crystal; space group; functional; result
CuAlTe2; I-42d; r2SCAN+rVV10, without spin-orbit coupling, averaged at 300 K, over all directions; mean hole mass 0.56 mₑ
chalcopyrite BeGeAs2; -; r2SCAN+rVV10, without spin-orbit coupling, averaged at 300 K, over all directions; mean hole mass 0.32 mₑ
monoclinic Nd2PbSi2S8; Cc, no. 9; r2SCAN, averaged at 300 K, over all directions; mean hole mass 2.40 mₑ
rhombohedral Ba3(AsO4)2 (barium arsenate); R-3m, no. 166; r2SCAN, averaged at 300 K, over all directions; mean hole mass 3.88 mₑ
SmNbO4; C2/c; r2SCAN+rVV10, averaged at 300 K; mean hole mass 2.08 mₑ
monoclinic AlCuTeSe; Cc, no. 9; r2SCAN+rVV10, without spin-orbit coupling, averaged at 300 K, over all directions; mean hole mass 0.56 mₑ
PbSeO3; P21/m; r2SCAN, averaged at 300 K, over all directions; mean hole mass 2.01 mₑ
orthorhombic Sc2TeS2; Immm, no. 71; r2SCAN+rVV10, without spin-orbit coupling, averaged at 300 K, over all directions; mean hole mass 0.31 mₑ
monoclinic GaSiO3; C2/c, no. 15; r2SCAN+rVV10, averaged at 300 K; mean hole mass 3.48 mₑ
β-lithium beryllium silicate; -; r2SCAN+rVV10, averaged at 300 K; mean hole mass 3.53 mₑ
orthorhombic SnRb2O2S; Cmcm, no. 63; r2SCAN+rVV10, averaged at 300 K; mean hole mass 2.47 mₑ
Mg2HgS3; Fdd2; r2SCAN, averaged at 300 K, over all directions; mean hole mass 1.55 mₑ
YAl3N4; Cm; r2SCAN, averaged at 300 K, over all directions; mean hole mass 2.98 mₑ
Sr16Ge16O47S; I4/mmm; r2SCAN, averaged at 300 K, over all directions; mean hole mass 1.82 mₑ
chalcopyrite cadmium silicon arsenide; -; a calculation of effective masses (r2SCAN on HSE06's structure, without spin-orbit coupling); "mean hole mass 0.30 mₑ; hole mass in the lightest direction 0.18 mₑ; hole mass in the heaviest direction 0.46 mₑ; density-of-states mass of the holes 0.32 mₑ; holes' distance to the next band at their edge 0.28 eV; holes' least distance to the next band, among the states near their edge 0.20 eV"
BiCd2O2(AsO4); Cmc21; r2SCAN+rVV10, without spin-orbit coupling, averaged at 300 K, over all directions; mean hole mass 9.63 mₑ